Compound & Symmetry & Theory & Result \\
\hline
Ni4Cu4GaAl7 & P4mm, No. 99 & r2SCAN & bulk modulus B0 156 GPa \\
Ho2Sn2O7 pyrochlore & - & r2SCAN+rVV10 & energy of the next band above the CBM at the same k-point, relative to the CBM 1.82 eV; minimum splitting between the top two valence bands near the VBM 0.00 eV; minimum eigenvalue of the hole effective-mass tensor 1.82 m_e; largest principal effective mass of holes 1.82 m_e; depth of the highest opposite-spin valence state below the valence band maximum 0.00 eV; splitting between the top two valence bands at the VBM 0.00 eV \\